rhombohedral Ag₄Al₃(112̄0) slab [R3̄m], d_slab = 7.2 Å | r²SCAN | surface energy 1.0 J/m²
orthorhombic CaNi₂P₄(010) slab [Fddd], d_slab = 11.5 Å | WC | work function 3.7 eV
trigonal Ca₂PbBr₆(101̄0) slab [P3̄1m], d_slab = 6.3 Å | r²SCAN | electron affinity 2.5 eV
rhombohedral Pd₂AuSi₄ [R3̄m], germanium substitutional on silicon (7-fold site), substituted fraction x = 1/28 | r²SCAN | substitution energy 0.3 eV